Simulation summary

Q: What does r2SCAN+rVV10 give for Ni2AsSe3 (space group P-3m1)?
A: The n(Se 4p) per atom summed over filled states is 4.3 and the occupied Se 4p band center relative to the Fermi level is -3.95 eV.

Q: What does r2SCAN meta-GGA give for CoMoNb6 (space group I4/mmm)?
A: The n(Nb 4d) per atom summed over filled states is 4.2, the occupied Nb 4d band center relative to the Fermi level is -2.02 eV, the n(Mo 4d) per atom summed over filled states is 5.3, the occupied Mo 4d band center relative to the Fermi level is -2.15 eV, the n(Co 3d) per atom summed over filled states is 7.7 and the occupied Co 3d band center relative to the Fermi level is -2.46 eV.

Task: estimate the r2SCAN meta-GGA result for Sr2ZnIrO6 (space group I4/m).
Answer: maximum sphere-projected spin moment 1.14 μ_B

Task: estimate the r2SCAN+rVV10 result for Na3Y2ScSe6 (space group C2/m).
Answer: Sc–Se nearest-neighbor distance 2.74 Å, Y–Se nearest-neighbor distance 2.85 Å and Na–Se nearest-neighbor distance 2.95 Å